Simulation summary

Al2CoNi (P4/mmm) | GAM | near-Fermi-level density of states (DOS, window half-width ≈ 0.2 eV): 0.643 states/eV per atom | mean Fermi speed: 3.345 10⁵ m/s
Ta4AlW5 (P4/mmm), +1.2% biaxial strain in the (100) plane | MS1 | near-Fermi-level density of states (DOS, window half-width ≈ 0.2 eV): 0.740 states/eV per atom
VCu6In (P4/mmm) | PBEsol (remark: not the ground state) | near-Fermi-level density of states (DOS, window half-width ≈ 0.2 eV): 0.579 states/eV per atom | spin polarization near the Fermi level: 21.01 % | G_VRH: 47.61 GPa | Hill Young's modulus EH: 128.7 GPa | C11: 186.0 GPa | C12: 113.6 GPa
PtRu2Ti3 (P4/mmm), on the lattice of Sc3Ru2Pt | PBEsol | near-Fermi-level density of states (DOS, window half-width ≈ 0.2 eV): 1.028 states/eV per atom
Sb4Ta3 (I4/mmm), on the lattice of Zr3Sb4 | HSE06 | near-Fermi-level density of states (DOS, window half-width ≈ 0.2 eV): 0.422 states/eV per atom
Ga4HfZr2 (Immm) | PBEsol | near-Fermi-level density of states (DOS, window half-width ≈ 0.2 eV): 0.434 states/eV per atom
Hf2Mn (I4/mmm), on the lattice of Ta2Mn | LAK | near-Fermi-level density of states (DOS, window half-width ≈ 0.2 eV): 0.951 states/eV per atom | mean Fermi speed: 3.421 10⁵ m/s
InBiSe2 (C2/c) | PBEsol | near-Fermi-level density of states (DOS, window half-width ≈ 0.2 eV): 0.190 states/eV per atom
FeB4 (Pnnm), +3% uniaxial strain along [010] | HSE06 | near-Fermi-level density of states (DOS, window half-width ≈ 0.2 eV): 0.144 states/eV per atom
FeInIr2 (Fm-3m) | LDA | near-Fermi-level density of states (DOS, window half-width ≈ 0.2 eV): 0.977 states/eV per atom | mean Fermi speed: 1.919 10⁵ m/s | spin polarization near the Fermi level: -80.13 % | largest single-site spin moment (m_max): 3.026 μ_B
Ga2LaSi2 (P-3m1), on the lattice of LaAl2Si2 | PBEsol | near-Fermi-level density of states (DOS, window half-width ≈ 0.2 eV): 0.474 states/eV per atom
RhV7 (I4/mmm), -3% biaxial strain in the (001) plane | WC (remark: doubtful: the average over energy may be far from the value at the Fermi level itself, and can even change the other way) | near-Fermi-level density of states (DOS, window half-width ≈ 0.2 eV): 0.853 states/eV per atom